Calculated properties

When Ag1 Cs1 I6 In1 Rb1 (space group F-43m) is calculated with PET-MAD-S 1.6 (machine-learned potential), the formation energy is -1.17 eV/atom.